MACE-MPA-0 (machine-learned potential) run on SrFe2P2 (space group I4/mmm) finished: volume per atom = 16.5 A^3/atom
r²SCAN run on Zn2CrAl3O8 (space group R-3m), neutral antisite zinc on the aluminum sublattice (Zn_Al), 28-atom cell finished: net μ_spin per cell = 5 μ_B, highest spin moment of any atom = 2.260 μ_B
r²SCAN run on Ba3ZnHgP4 (space group Cm) finished: volume per atom = 26.9 A^3/atom
vdW-DF3-opt1 run on ScZrN2 (space group R-3m) finished: average DOS within approximately ±0.4 eV of the Fermi level = 0.235 states/eV per atom
r²SCAN run on Ga3AlP4 (space group I-42m), Sn substituting for P, 1 in 16 finished: substitutional energy = 2.53 eV
HSE run on (1 0 0) Be2Zn3SSe4 surface (space group I-4m2), 7.6 Å film finished: CBM depth below vacuum = 3.02 eV
r²SCAN run on NbMo3W2CN5 (space group Pm) finished: average bond length from W to its 6 closest atoms = 2.171 Å, average bond length from Mo to its 6 closest atoms = 2.199 Å
optB88-vdW run on YRuGa5 (space group P4/mmm), silver on the ruthenium site (Ag_Ru), 1 in 4 finished: average DOS within approximately ±0.4 eV of the Fermi level = 0.339 states/eV per atom
DFT-LDA run on SnGeSe4 (space group C2/c), 2D sheet, 1 layer finished: CBM depth below vacuum = 5.73 eV
GGA-PBEsol run on TiRuCoGe (space group F-43m) finished: Debye temperature from elastic constants = 393.3 K
SCAN+rVV10 run on Sr4SbP2 (space group I-42d) finished: average DOS within approximately ±0.4 eV of the Fermi level = 0.771 states/eV per atom
PET-OMat-S (machine-learned potential) run on Zr6NbBi (space group Amm2) finished: arithmetic mean of the Voigt and Reuss shear moduli = 19.26 GPa, modulus of elasticity (Hill average) = 53.92 GPa, largest normal-mode wavenumber at the simulation cell's Brillouin-zone center = 188.2 cm⁻¹, ν (Hill average) = 0.400, isotropic aggregate VP = 3.847 km s⁻¹, polycrystalline shear wave velocity = 1.572 km s⁻¹
GGA-PBEsol run on FeCo2Pt (space group P4mm), neutral cobalt vacancy defect (Vac_Co) (next to 8 Co and 4 Fe), 32-atom cell finished: mean outward relaxation of the nearest neighbours around the defect = -0.035 Å, largest atomic shift in the host crystal = 0.132 Å
HSE run on Co2AgCu (space group I4/mmm), (100) surface, 3.6 Å film (remark: doubtful) finished: spin polarization near EF = 5.87 %
r2SCAN+D3(BJ) run on BaBi2F12 (space group P-1) (remark: doubtful) finished: hole conductivity effective mass (directional harmonic mean) = 7.673 m_e
HSE run on Mg2TeO5 (space group C2/c), neutral tellurium vacancy defect (Vac_Te), 48-atom cell, from the pure elements finished: formation energy E_f = 13.33 eV